compound  symmetry  system  functional  remark  principal ¹³C hyperfine value (smallest in size) [MHz]  principal ¹³C hyperfine value (middle in size) [MHz]  principal ¹³C hyperfine value (largest in size) [MHz]  core-polarization part of the isotropic ¹³C hyperfine coupling [MHz]
4H-carborundum  -  Ni substitutional on Si, 4H polytype, charge -2, spin 1, on the hexagonal site of Si, about C3v symmetry, nucleus: C with 3 Si at 1.82 to 1.83 Å and 1 Ni at 2.02 Å, 2.02 Å from the atom with the most spin, mean of 3 alike  hybrid DFT (HSE06)  -  5.22  6.53  17.8  -3.55
C  Fd-3m  N on C's site, charge 0, spin 1/2, about C3v symmetry, nucleus: C with 4 C at 1.48 to 1.54 Å, 1.48 Å from the atom with the most spin, mean of 3 alike  hybrid DFT (HSE06)  -  -23.5  -25.8  -26.8  3.32
α-quartz silicon(IV) oxide  No. 154  P substitutional on Si complexed with a C substitutional on Si, charge 0, spin 1/2, about C1 symmetry, nucleus: C with 3 O at 1.35 to 1.37 Å, part of the defect and with the most spin  hybrid DFT (HSE06)  this charge is never the stable one  410  410  626  -73.2
diamond cubic elemental silicon  No. 227  C at an interstitial site complexed with substitutional Ge, charge -1, spin 1/2, about Cs symmetry, nucleus: C with 3 Si at 1.76 to 1.80 Å, part of the defect, 1.76 Å from the atom with the most spin  hybrid DFT (HSE06)  rough, as it's sensitive to the k-mesh  2.72  3.54  9.02  -0.94
monoclinic zirconium(IV) oxide  No. 14  O-site vacancy complexed with a C substitutional on O, charge +1, spin 1/2, on the O site with 4 Zr at a mean 2.21 Å and the O site with 3 Zr at a mean 2.09 Å, about C1 symmetry, nucleus: C with 4 Zr at 2.14 to 2.39 Å, part of the defect and with the most spin  hybrid DFT (HSE06)  this charge is never the stable one  -28.6  -30.3  143  -68.2